[LDA] SnSeS (No. 1), biaxially strained by -0.5% in the (001) plane: theoretical smallest direct gap = 0.886 eV
[r2SCAN+rVV10] Ge2Sb4Se3Te5 (No. 160) (remark: doubtful: it includes the strain energy of another functional's geometry): formation energy = -0.14 eV/atom
[PBE0@PBE] Hf3Sn3N8 (R3): theoretical band gap = 2.92 eV
[PBEsol] rutile WO2 (P42/mnm), on the lattice of IrO2: density of states within about 0.2 eV of the Fermi level = 0.860 states/eV per atom, elastic constant C11 = 116.8 GPa, elastic constant C12 = 576.4 GPa, elastic constant C13 = 407.9 GPa, elastic constant C33 = 320.6 GPa, elastic constant C44 = -9.67 GPa